| Compound | Symmetry | Functional | Mean Bader basin volume (Sc) [Å³] | Mean Bader basin volume (Pt) [Å³] | Mean Bader basin volume (Si) [Å³] |
|---|---|---|---|---|---|
| Pt3ScSi2 | C2/m | r2SCAN | 11.1 | 21.3 | 10.5 |